Simulation summary

When the reaction Ga-O-H* + LaCp3 → Ga-O-La(C5H5)2* + CpH (next cycle's ligand exchange; following O-H* + GaMe3 → O-GaMe2* + CH4 and then O-GaMe2* + H2O → O-GaMe(OH)* + CH4 and then O-GaMe(OH)* + H2O → O-Ga(OH)2* + CH4; the grafted Ga is bonded to one O and one OH of the surface) on α-cristobalite SiO$_{2}$(101) surface with 4.9 single silanol groups/nm² (1.63 nm² cell) is calculated with r2SCAN+rVV10 (remark: the reference surface relaxed to a lower form; the starting fragment isn't quite the equation's), the highest occupied orbital energy E$_{HOMO}$ of the reacted slab (vacuum level at zero, any gaseous product desorbed) is -5.76 eV, the energy of the slab's lowest unoccupied state relative to the vacuum level after reaction and removal of any gas-phase product is -1.95 eV and the reaction-induced change in the cell's outward surface dipole, with any gaseous byproduct removed, relative to the surface before the step is 0.47 e Å.

When the etch step (*N)2SiCl2 + HF(g) → (*N)SiCl2F + *NH (HF breaking the Si-N back bond; once the site has reacted with 1 HCl; the site also has a dative bond to *NH2) on (0001) surface of β-Si$_{3}$N$_{4}$ terminated by Cl (6.0 nm⁻²) and NH (6.0 nm⁻²) (1.50 nm² cell) is calculated with r2SCAN+rVV10 (remark: one edge is a state of the slab's back), the vacuum-referenced highest occupied eigenvalue of the slab prior to the step is -6.60 eV and the slab conduction band minimum (CBM) including surface states, relative to vacuum, before reaction is -2.32 eV.